DFT results

Q: What does PBE+D3(BJ) give for rhombohedral Ga2 S1 Se1 (R3m, rhombohedral)?
A: The mh* (harmonic average over directions) is 0.308 m_e.